Simulation summary

Calculations on neutral antisite Sc on the Cu sublattice in ScPdCu [Cmcm] (36-atom cell, from the pure elements) with DFT-PBEsol yield a ΔEf of -0.29 eV.
With hybrid DFT (HSE06), we obtain for neutral antisite Cs on the Rb sublattice in ordered Cs0.5Rb0.5TlI2 [P2/m] (32-atom cell, from the pure elements) (remark: doubtful: it includes the strain energy of another functional's geometry) a ΔEf of -0.07 eV.
With DFT (r2SCAN), we obtain for an O-on-N substitution (site 2 of 2) in MgCN2 [Pnma] (1 in 16) a ΔE_sub of -0.34 eV.
Calculations on NbW4Mo [P3m1] with DFT (r2SCAN) yield a D(E) averaged from about 0.2 eV below to about 0.2 eV above EF of 0.365 states/eV per atom.
Calculations on PtZn3 (100) [Pmmn] (8.7 Å film) with optB88-vdW (remark: doubtful: it includes the strain energy of another functional's geometry) yield a γ_surf of 1.28 J m⁻².
Calculations on Sc2NO [C2/c] with SevenNet-l3i5 (machine-learned potential) yield an E_form of -2.53 eV per atom.
Calculations on neutral antisite Hf on the Zn sublattice in Hf4ZnInC2 [P-6m2] (32-atom cell) with hybrid DFT (HSE06) yield a D(E) averaged from about 0.4 eV below to about 0.4 eV above EF of 0.302 states/eV per atom.
Calculations on a P-on-Ge substitution (next to 4 Si) in ordered Ge0.25Si0.75 [Pm] (1 in 8) with hybrid DFT (HSE06) yield a ΔE_sub of 0.34 eV.
Calculations on AuBi [Fm-3m] with v2-sregTM yield a D(E) averaged from about 0.2 eV below to about 0.2 eV above EF of 0.491 states/eV per atom and a mean magnitude of the group velocity on the Fermi surface of 12.70 10⁵ m/s.
Calculations on Zr3NbPd2 [P4/mmm] with PET-OMat-S (machine-learned potential) yield an E_form of -0.42 eV per atom.
With DFT (r2SCAN), we obtain for a Zr-on-Hf substitution in HfNb3WC5 [R3m] (1 in 4) an a of 3.178 Å, a length of lattice vector c of 38.85 Å, an average of the 6 shortest interatomic distances from the doping site of 2.307 Å and a relative change in volume per atom of 0.341 %.
Calculations on L-LiTa3O8 with SevenNet-0+D3(BJ) (machine-learned potential) yield a Hill-averaged shear modulus GH of 58.26 GPa, a Hill Young's modulus EH of 147.5 GPa, an ω_max(Γ) of the simulation cell of 887.1 cm-1, a Hill-averaged Poisson ratio of 0.266, a polycrystalline longitudinal elastic wave velocity vl of 4.738 km/s and a transverse elastic wave velocity in the polycrystal of 2.677 km/s.
Calculations on a neutral Rh vacancy (11-fold site) in Rh3Ga4 [R-3m] (28-atom cell, Rh-rich) with hybrid DFT (HSE06) (remark: doubtful: it includes the strain energy of another functional's geometry) yield a ΔEf of 1.62 eV.
With DFT-PBEsol, we obtain for the (100) surface of TeSe5 [C2] (10.5 Å film) an ionisation energy of 5.71 eV.
With DFT-PBEsol, we obtain for CdSnBeSe3 [P2_1/m] a mean atomic volume of 24.5 Å3/atom.
With hybrid DFT (HSE06), we obtain for Sc6Se5S (010) [C2/m] (5.7 Å film) a WF of 2.88 eV.
Calculations on La2Cu4AsP2 [C2221] with hybrid DFT (HSE06) (remark: doubtful: it includes the strain energy of another functional's geometry) yield an E_form of -0.78 eV per atom.
Calculations on ErSeO3Cl (010) [Pnma] (6.9 Å film) with DFT-PBEsol yield a magnetic moment of 0.50 μB per atom.
With r2SCAN+rVV10, we obtain for a neutral lattice vacancy (site 1 of 9) in Si [P2_1/m] (36-atom cell, from the pure elements) (remark: doubtful: the cell, or its vacuum, may be too small for this result) a ΔEf of 2.31 eV.
With DFT-PBEsol, we obtain for Ag2CuSnTe4 (100) [I-42m] (9.2 Å film) a γ_surf of 0.49 J m⁻².
Calculations on HgAlGa3Sb4Te [Pm] with SevenNet-l3i5 (machine-learned potential) yield a ΔE_mix vs. R3m HgGa4Sb4Te and R3m HgAl4Sb4Te of -0.840 meV atom⁻¹.
Calculations on Hf2Co2Au [P4/mbm] with hybrid DFT (HSE06) yield a computed bandgap energy of 0.00 eV.
Calculations on Ti3VCN3 [R3m] with PET-OMAD-S (machine-learned potential) (remark: without LO-TO splitting) yield a highest phonon wavenumber at q = 0 (without LO–TO splitting) of 686 cm-1.
Calculations on the (001) surface of LaCoO3 [Pnma] (5.4 Å film) with HISS yield a computed Eg (direct) of 3.616 eV. Experimentally, bulk LaCoO3 (perovskite, R-3c) has a band gap of 0.5 eV (low-spin state, t2g to eg gap).